DFT results

(101) face of alpha-cristobalite SiO$_{2}$ carrying 4.9 hydroxyls per square nanometre as single silanols, surface O atom (bonded to Si, and to Y of the adsorbate; 0.2 Å below the adsorbate-free surface's top heavy atom) beside the adsorbed product of the step O-Y(MeCp)2* + O3 → O-Y(MeCp)(MeCpO3)* (earlier: Y(MeCp)3 binds at O-H and loses MeCp as MeCpH), coverage 0.61 per nm²
functional: r2SCAN+rVV10
remark: the product may have lower forms
bond length O-Si: 1.59 Å
bond length O-Y (to the adsorbate): 2.15 Å